Simulation summary

Calculations on the gas-phase reaction Si(NHMe)(NMe2)3 → Si(NMe2)3 + NHMe with PBE0-D3(BJ) yield a Si-N distance to the leaving ligand in the reactant of 1.715 Å, a total Wiberg-Mayer bond order to the leaving ligand of 0.83, a relaxed force constant of the bond that breaks of 422 N/m, a Bader charge on the leaving ligand in the reactant of -0.79 e and an electronic dissociation energy to unrelaxed fragments of 439 kJ/mol.
With PBE0-D3(BJ), we obtain for the gas-phase reaction Si(NC4H8)(OMe)3 → Si(OMe)3 + NC4H8 (NC4H8: pyrrolidino) a Si-N distance to the leaving ligand in the reactant of 1.694 Å, a total Wiberg-Mayer bond order to the leaving ligand of 0.84, a relaxed force constant of the bond that breaks of 473 N/m, a Bader charge on the leaving ligand in the reactant of -0.77 e and an electronic dissociation energy to unrelaxed fragments of 431 kJ/mol.